Computed values

DFT (LDA) predicts that CuPt-ordered InP0.5As0.5 has a formation energy from the elements of -0.21 eV/atom.
DFT (LDA) gives FeB-type manganese monoboride a formation energy from the elements of -0.57 eV/atom. Experimentally, it has a formation enthalpy of -75.3 kJ/mol (orthorhombic, 298.15 K).
revTPSS predicts that cubic ScAg2In (space group Fm-3m, No. 225) has a formation energy from the elements of -0.35 eV/atom.
DFT (r2SCAN) predicts that tetragonal SrAl2PbO6 (space group I-42m, No. 121) has a formation energy from the elements of -2.57 eV/atom.
DFT (LDA) predicts that monoclinic Sc2YN3 (space group C2/m, No. 12) (remark: doubtful: it includes the strain energy of another functional's geometry) has a formation energy from the elements of -2.26 eV/atom.
DFT (r2SCAN) predicts that cubic Li2AgAl (space group Fm-3m, No. 225) has a formation energy from the elements of -0.11 eV/atom.
PET-OMat-S (machine-learned potential) gives orthorhombic Zr3Ta3In4 (space group Amm2, No. 38) a formation energy from the elements of 0.13 eV/atom.
PBE+U gives Li2Ni2B2O7 (space group P-31c) a formation energy from the elements of -1.88 eV/atom.
MACE-MPA-0 (machine-learned potential) predicts that L12 NbRu3 (space group Pm-3m) has a formation energy from the elements of -0.11 eV/atom.
DFT-PBEsol predicts that tetragonal LuRbTe2 (space group I4/mcm, No. 140) has a formation energy from the elements of -1.11 eV/atom.
SCAN predicts that orthorhombic ZrNb5N6 (space group Cmmm, No. 65) (remark: doubtful: it includes the strain energy of another functional's geometry) has a formation energy from the elements of -1.28 eV/atom.
DFT-PBE predicts that SrFeCO2 (space group P4/mmm) (spins ferromagnetic) has a formation energy from the elements of -0.80 eV/atom.
DFT-PBEsol predicts that tetragonal YBaCuRuO5 (space group P4mm, No. 99) has a formation energy from the elements of -2.01 eV/atom.
DFT (r2SCAN) predicts that orthorhombic ordered InCl0.5I0.5 (space group Amm2, No. 38) (remark: doubtful: it includes the strain energy of another functional's geometry) has a formation energy from the elements of -0.78 eV/atom.
optB86b-vdW gives tetragonal PbCaNb2O6 (space group P4/mmm, No. 123) (remark: doubtful: it includes the strain energy of another functional's geometry) a formation energy from the elements of -2.61 eV/atom.
DFT (LDA) gives orthorhombic Rb2PbO2 (space group P2_12_12_1, No. 19) (remark: doubtful: it includes the strain energy of another functional's geometry) a formation energy from the elements of -1.46 eV/atom.